The (100) face of In$_2$GaAlTe$_4$ (indium gallium aluminum telluride) (space group C2, no. 5) (7.0 Å slab) was studied in r2SCAN meta-GGA, where its ionisation energy equals 5.40 eV.